Calculated properties

With MACE-MPA-0 (machine-learned potential), we obtain for Sr₂ZrSnO₆ (Amm2) a lowest zone-center optical phonon frequency (negative if imaginary) of 25.72 cm^-1.
Calculations on ordered WSe₁.₅S₀.₅ (Cm) (+3% biaxial strain parallel to (100)) with DFT-LDA yield a volume of 19.7 Å^3/atom.
Calculations on MnPtSb (P4/nmm) with GGA-PBEsol yield a calculated band gap Eg of 0.00 eV.
Calculations on PtPdSnSi (Pmc2₁) (at the lattice parameters of PtPdGeSi) with WC yield a density of states N(E) averaged over approximately EF ± 0.2 eV of 0.204 states/eV per atom.